First-principles data

- single palladium atom on the (100) face of copper: transition-state theory on r2SCAN+rVV10 (remark: this method missed its lab check on barriers; the prefactor is assumed, and may be tenfold off) kex per path, adatom ↔ surface atom (T = 25 °C) 0.00026 s⁻¹, kex per path, adatom ↔ surface atom (T = 100 °C) 0.44 s⁻¹, kex per path, adatom ↔ surface atom (T = 250 °C) 2100 s⁻¹, kex per path, adatom ↔ surface atom (T = 400 °C) 230000 s⁻¹
- single titanium atom on the (100) face of silver: transition-state theory on RPBE with r2SCAN+rVV10's prefactor (remark: the same calculation in r2SCAN+rVV10 missed its lab check on barriers; the prefactor is assumed, and may be tenfold off) kex per path, adatom ↔ surface atom (T = 25 °C) 2.7e+07 s⁻¹, kex per path, adatom ↔ surface atom (T = 100 °C) 3e+08 s⁻¹, kex per path, adatom ↔ surface atom (T = 250 °C) 4.9e+09 s⁻¹, kex per path, adatom ↔ surface atom (T = 400 °C) 2.3e+10 s⁻¹
- single chromium atom on the (100) face of aluminum: transition-state theory on PBEsol with r2SCAN+rVV10's prefactor (remark: the same calculation in r2SCAN+rVV10 missed its lab check on barriers; the prefactor is assumed, and may be tenfold off; only a scale, as the barrier is under 3 kT) kex per path, adatom ↔ surface atom (T = 400 °C) 4.1e+11 s⁻¹